Ru₂KO₈ (C2/m) / r2SCAN / volume 17.0 Å³/atom